Calculated properties

Within r2SCAN+rVV10 on rev-vdW-DF2 geometries, an ordered monolayer of the phosphonic acid C11H23O3P (R-PO(OH)2 → RPO3H* + H*, R = undec-10-enyl, H* on a surface anion) on bare SnO2(110) in the rutile structure (3.11 molecules/nm², 2 per cell) (remark: not checked against measurements; sensitive to the slab's thickness; a proton has passed between the heads, so the equation gives their average form) is found to have a reaction energy per molecule (from the uncoated surface and the gas, negative if favourable) of -4.51 eV.
An ordered monolayer of the phosphonic acid C18H39O3P (R-PO(OH)2 → RPO3H* + ½ H2, R = octadecyl) on clean W(110) (4.72 molecules/nm², 1 per cell) was studied in rev-vdW-DF2 (remark: not checked against measurements), where its reaction energy per molecule (from the uncoated surface and the gas, negative if favourable) equals -4.30 eV, its reaction energy per area (from the uncoated surface and the gas, negative if favourable) equals -20.3 eV/nm² and its work function of the uncoated surface equals 5.07 eV.